Computed values

r2SCAN + T-matrix and Boltzmann transport run on aluminium nitride (AlN), W substituting for Al (WAl), charge state +2, 1 unpaired electron, free-carrier scattering neglected, defect concentration 1 × 10²⁰ cm⁻³, T = 300 K, RTA (remark: this method missed its lab check on dopants that give free carriers; the defect's scattering is probably a little low; leaves out scattering by the defect's spin or reorientation; the force constants are rough) finished: frequency below which phonons carry 50% of the heat = 6.9 THz, MFP below which phonons contribute 50% of the lattice thermal conductivity = 38 nm
HSE06 (partly with r2SCAN force constants) + T-matrix and Boltzmann transport run on 4H-carborundum, Ru substituting for Si (RuSi), 4H polytype, hexagonal Si site, charge state +1, 1 unpaired electron, free-carrier scattering neglected, defect concentration 1×10²⁰ cm⁻³, T = 300 K, RTA (remark: the same calculation in r2SCAN missed its lab check on dopants that give free carriers; the defect's scattering is probably a little low; leaves out scattering by the defect's spin or reorientation; rough, as its electronic state depends on the k-points; the force constants are rough) finished: frequency below which phonons carry 50% of the heat = 2.6 THz, MFP below which phonons contribute 50% of the lattice thermal conductivity = 1500 nm